Simulation summary

At the vdW-DF3-opt2 level, urea phase IV (CH<sub>4</sub>N<sub>2</sub>O) (external pressure of 1 GPa) shows a conduction-band effective mass of 1.98 m_0.